First-principles data

According to PBEsol, tetragonal BaO$_2$ (space group I4/mmm) (+2% [100] uniaxial strain) has a mean electron effective mass of 0.57 electron masses.
According to PBE, Pb$_4$Sn$_3$Te$_7$ (space group C2/m) (remark: doubtful) has a mean electron effective mass of 0.12 electron masses.
According to revPBE, Cs$_2$Mg$_3$N$_2$S (space group P6/mmm) has a mean electron effective mass of 0.18 electron masses.
At the PBEsol level, MgZrO$_3$ (space group P4mm) shows a mean electron effective mass of 0.44 electron masses.
According to LDA, InAlP$_2$ (space group R3m) has a mean electron effective mass of 0.35 electron masses.
According to RPBE, cubic perovskite BaTiO$_3$ has a mean electron effective mass of 0.64 electron masses. In experiments on BaTiO3 (P4mm), the electron mass is 6.5 m_e.
According to LDA, Y$_2$Sc$_2$InN$_5$ (space group R3m) ((11-20) biaxial strain, ε = -4.5%) (remark: doubtful) has a mean electron effective mass of 0.32 electron masses.
At the PBE level, Zn2Ga3AlO8 (space group R-3m) shows a mean electron effective mass of 0.27 electron masses.